{"formula": "amorphous HfO₂ bearing 6.7 OH groups per square nanometer", "case": "surface O atom (bonded to 2 Hf, and to Hf of the adsorbate; 0.9 Å below the adsorbate-free surface's top heavy atom) beside reacted HfCp(NMe2)3 (split into C9H17HfN2 (on O) and C2H7N (with H from the slab, with no bond to the surface)), at a coverage of 0.84/nm²", "xc": "r²SCAN+rVV10", "remark": "one small patch, and a learned potential made the glass; other products may be lower", "shortest bond length O-Hf [Å]": 2.03, "longest bond length O-Hf [Å]": 2.14, "bond length O-Hf (to the adsorbate) [Å]": 2.18}